{"compound": "OH-terminated amorphous SiO2 (4.1 OH nm⁻²)", "system": "reaction Ru(chd)(CO)3 → Ru(chd)(CO)2* + CO (Ru(chd)(CO)3 = tricarbonyl(1,3-cyclohexadiene)ruthenium) at a full inhibitor layer of (dimethylamino)trimethylsilane (bound by SiMe3(NMe2) + H* → SiC3H9* + C2H7N; 2.8 per nm²), less one molecule per cell,, A = 1.45 nm² per cell", "method": "rev-vdW-DF2//r²SCAN+rVV10", "remark": "not checked against measurements; one patch of a glass that a learned potential made; the slab has a lower form", "transition-state level, with the zero of energy at the separated reactants [eV]": 1.14, "energy barrier with respect to the adsorbed state [eV]": 1.71, "ΔETS, inhibited minus uninhibited surface, each at its best site [eV]": 0.15}
{"compound": "clean (0001) surface of ruthenium", "system": "reaction Hf(NEtMe)4 → Hf(NEtMe)3* + NEtMe* (Hf(NEtMe)4 = tetrakis(ethylmethylamido)hafnium) at a full inhibitor layer of trimethoxy(propyl)silane (bound by Si(nPr)(OMe)3 → SiC6H15O3* + ½ H2; 1.9 per nm²), A = 1.57 nm² per cell", "method": "optB88-vdW//r²SCAN+rVV10", "remark": "not checked against measurements; the inhibitors move aside, over an unknown barrier", "transition-state level, with the zero of energy at the separated reactants [eV]": 1.66, "energy barrier with respect to the adsorbed state [eV]": 2.82, "ΔETS, inhibited minus uninhibited surface, each at its best site [eV]": 3.98, "energy change of reaction from isolated reactants to adsorbed products [eV]": -0.14}